formula, space group, system, theory, remark, result
Co2AlSi2, "P-3m1, no. 164", ε_biax = -0.75% in the (10-10) plane, GGA-PBEsol, without LO-TO splitting, top zone-centre optical mode 453 cm⁻¹
Si3C, "Imm2, no. 44", "under biaxial strain of -4.5% in the (001) plane, other dimensions fixed", LDA, -, electronic DOS in a window of about ±0.2 eV centered on the Fermi energy 0.216 states/eV per atom; E_strain 50.18 meV per atom; mean in-plane stress σ∥ (positive = tensile) -13.37 GPa
MoPtCu, "P-6m2, no. 187", -, GGA-PBEsol, -, θD from elastic constants 390.7 K
LaNiGe3, I4mm, -, GGA-PBEsol, -, maximum zone-centre phonon frequency ω_max of the modelled cell 267.0 cm⁻¹